* CdZn2SeTe2 (I-4m2): r²SCAN electron band mass 0.10 m₀